{"formula": "SrIrRhS6", "sg": "P312", "xc": "DFT-PBEsol", "E_f [eV atom⁻¹]": -0.57}